When the band of the bend of OH bonded to Si (mixed with the Si-O stretch of OH bonded to Si; motion of the slab's own bonds; 2 modes per cell) at the reacting site before the step O-H* + SiMe3(NMe2) → O-SiMe3* + HNMe2 on α-cristobalite SiO2(101) with 4.9 single silanols per nm² (1.6 nm² cell) is calculated with PBEsol (remark: such values missed their lab check in r2SCAN+rVV10), the harmonic wavenumber (intensity-weighted mean) is 991 cm-1.

When a Cl atom (bonded to Cl) of intact adsorbed Cl2 on F-terminated amorphous HfO₂ (6.7 F nm⁻²) (θ = 0.84 nm⁻²) is calculated with HSE06 ΔSCF on r2SCAN+rVV10 geometries (remark: its lab check passed, but had no case like this; one small patch, and a learned potential made the glass; the surface is metastable, as it has a lower form; less sure, as electrons probably drifted into a level that the hole pulls down), the core-level Cl 2p3/2 binding energy (from the vacuum level of the adsorbate-free surface, calibrated to one measured line) is 206.74 eV.

We ran HSE06 on HSE06+D3(BJ) geometries on a Hf atom (bonded to 5 O at 1.93 to 2.36 Å and 1 S at 2.94 Å; 2.1 Å from the defect's centre; 1.4 Å into the amorphous HfO2 from the interface) at an O dangling bond (backed by two Hf) (charge 0; spin moment 1 μB; 1.2 Å into the amorphous HfO2 from the interface) in a stack of HfO₂ (amorphous) on MoS₂ (monolayer) (remark: one small model of the interface) and found that its intrinsic-atomic-orbital (IAO) charge of Hf (ground state) is 1.48 e.

When Mo(PF3)2 adsorbed on Si-terminated Mo5Si3(110) is calculated with rev-vdW-DF2, the shortest bond from adsorbate Mo to surface Si is 2.39 Å, the shortest bond from adsorbate Mo to surface Mo is 3.06 Å, the Mo-P bond length within the adsorbate is 2.37 Å and the longest F-P bond length within the adsorbate is 1.59 Å.

When a Zn atom (bonded to 4 O; 2.89 Å from the defect) at an O vacancy (charge +2; the missing O was bonded to 1 In and 1 Ga; nearest metals In at 2.3 Å, Zn at 2.9 Å, Ga at 3.1 Å, In at 3.2 Å and In at 3.3 Å) in a-InGaZnO₄ obtained at a quenching rate of 3 K ps⁻¹ is calculated with r2SCAN (remark: not checked against measurements; a learned potential made the glass; includes a lasting rearrangement of the glass; without the cell's charged background, about 0.2 eV higher per unit of positive charge; with the core hole its sign may differ), the initial-state Zn 1s binding-energy shift (relative to its element's mean in the defect-free film) is 0.25 eV and the initial-state Zn 1s binding-energy shift (relative to the same atom without the defect) is 0.23 eV.

When gaseous BEt3 (name: triethylborane) is calculated with binary-encounter-Bethe (BEB) theory on G0W0 levels//ωB97X-D3(BJ) (remark: not checked against measurements), the electron-impact ionization rate coefficient (Maxwellian electrons, kT = 2 eV) is 3.5e-16 m³/s, the electron-impact ionization rate coefficient (Maxwellian electrons, kT = 3 eV) is 3.4e-15 m³/s, the electron-impact ionization rate coefficient (Maxwellian electrons, kT = 5 eV) is 2.5e-14 m³/s and the electron-impact ionization rate coefficient (Maxwellian electrons, kT = 10 eV) is 1.4e-13 m³/s.

When the polar o-phase of ZrO₂ (Pca2₁) (coherent (nucleation-free) switching through Pbcm, oxygen shifting across the cation planes, (101) film, -1% biaxial strain) is calculated with r2SCAN (remark: not checked against measurements), the switching barrier is 134.9 meV per formula unit and the spontaneous polarization (half the charge switched along c) is 66.5 μC/cm².

We ran r2SCAN+rVV10 on the etch step HCl(g) → Cl (on 2 Sr) + H (on 1 OH), with the surface's Sr-O parted (HCl splitting its H-Cl bond, starting over Sr and O) on SrO-terminated tetragonal SrTiO₃(001), hydroxylated, bearing 3.3 μ2-OH between Sr pairs and 3.3 lattice OH per nm² (cell area 1.21 nm²) (remark: not checked against measurements; no saddle was found; the surface is metastable, as it has a lower form) and found that its activation barrier (from the start of the path) is 0.00 eV.

We ran HSE06 ΔSCF on r2SCAN+rVV10 geometries on an O atom (in C9H21O3Ti; bonded to C and Ti, and to Ti of the surface; one of 2 alike) of the adsorbed product of the step Ti(OiPr)4 → Ti(OiPr)3* + OiPr* on clean (101) face of TiO₂ in the anatase structure (θ = 0.86 nm⁻²) (remark: not checked against measurements; the product may have lower forms) and found that its core-level O 1s binding-energy shift (relative to O bonded to C and Ti in gaseous Ti(OiPr)4) is 0.75 eV.

We ran RPBE on W vacancy in WSi2 (I4/mmm) (remark: the same calculation in r2SCAN missed its lab check on diffusion in compounds; may not be converged with the cell's size) and found that its effective formation energy (stoichiometric crystal at 300 °C) is 1.72 eV.

We ran r2SCAN on S on Zn's site in zinc-blende ZnS (F-43m) (net spin 0 μB at charge +2 and 1 μB at charge +1) (remark: the spin is unsure; one charge would lose its carrier to a band; such values missed their lab check) and found that its relaxation energy (charge +2, from the geometry of charge +1) is 0.25 eV, its Huang Rhys factor (charge +2, from the geometry of charge +1) is 9.7, its effective phonon energy (charge +2, along the +2/+1 configuration coordinate) is 21 meV, its relaxation energy (charge +1, from the geometry of charge +2) is 0.40 eV, its Huang Rhys factor (charge +1, from the geometry of charge +2) is 16 and its effective phonon energy (charge +1, along the +2/+1 configuration coordinate) is 22 meV.

We ran HISS on the Zr_Ga-V_Ga complex in β-Ga₂O₃ (on Ga bonded to 4 O at 1.84 Å on average and Ga bonded to 4 O at 1.84 Å on average, magnetization 1 μB per cell at charge +1 and 2 μB per cell at charge 0, not the lowest-energy form at charge +1) (remark: it has rearranged away from the named sites; one charge is never the lowest (negative U); may be a broken-symmetry spin state; its two charges lie on unlike sites; from an extrapolated curve; such values missed their lab check) and found that its relaxation energy (charge +1, from the geometry of charge 0) is 1.35 eV and its Huang Rhys factor (charge +1, from the geometry of charge 0) is 39.